Task: estimate the PBEsol+U+V result for the sodium manganese fluoride NaMn₂F₅ (space group No. 2) (element: Mn).
Answer: mean U by linear response 5.45 eV, mean V to the ligands by linear response 0.98 eV and d share of the valence-band top by PBEsol+U+V 52 %

Task: estimate the PBEsol+U+V result for CrF2 (space group P21/c) (element: Cr).
Answer: mean U by linear response 6.53 eV, mean V to the ligands by linear response 1.41 eV and d share of the valence-band top by PBEsol+U+V 65 %

Q: What does PBEsol+U+V give for the manganese oxide Mn₅O₈ (space group No. 12) (element: Mn)?
A: The mean U by linear response is 7.53 eV, the mean V to the ligands by linear response is 1.09 eV and the d share of the valence-band top by PBEsol+U+V is 19 %.

Task: estimate the PBEsol+U+V result for LiCaCrF6 (space group P-31c) (element: Cr).
Answer: mean U by linear response 5.76 eV, mean V to the ligands by linear response 2.07 eV and d share of the valence-band top by PBEsol+U+V 54 %

Task: estimate the PBEsol+U+V result for Li4FeCr3O8 (space group P-4m2) (element: Cr).
Answer: mean U by linear response 6.22 eV, mean V to the ligands by linear response 1.04 eV and d share of the valence-band top by PBEsol+U+V 16 %

Q: What does PBEsol+U+V give for BaCoF4 (space group Cmc21) (element: Co)?
A: The mean U by linear response is 7.16 eV, the mean V to the ligands by linear response is 1.38 eV and the d share of the valence-band top by PBEsol+U+V is 46 %.

Task: estimate the PBEsol+U+V result for Mn₇O₆F₂ (space group No. 44) (element: Mn).
Answer: mean U by linear response 6.25 eV, mean V to the ligands by linear response 0.82 eV and d share of the valence-band top by PBEsol+U+V 32 %

Q: What does PBEsol+U+V give for VCl₂·2H₂O (space group No. 4) (element: V)?
A: The mean U by linear response is 5.53 eV, the mean V to the ligands by linear response is 0.36 eV and the d share of the valence-band top by PBEsol+U+V is 63 %.

Q: What does PBEsol+U+V give for Hg2Ni3F12 (space group R-3) (element: Ni)?
A: The mean U by linear response is 8.61 eV, the mean V to the ligands by linear response is 1.25 eV and the d share of the valence-band top by PBEsol+U+V is 10 %.

Q: What does PBEsol+U+V give for the cesium manganese iron chloride Cs₂MnFeCl₆ (space group No. 164) (element: Fe)?
A: The mean U by linear response is 5.34 eV, the mean V to the ligands by linear response is -0.05 eV and the d share of the valence-band top by PBEsol+U+V is 21 %.